Computed values

SiSO [I212121] by HSE06 -> mean interatomic distance between oxygen and its 2 nearest neighbouring atoms 1.632 angstrom